Simulation summary

Formula	Symmetry	System	Method	Electron work function [eV]
TaNb₂C₃	P4/nmm	(100) surface, 6.3 Å thick film	HISS+SOC	4.18
NiCu₄	-	film with its surfaces parallel to the (110) planes, ~8 Å thick ({210} of the parent cubic lattice)	DFT (PBEsol)	4.57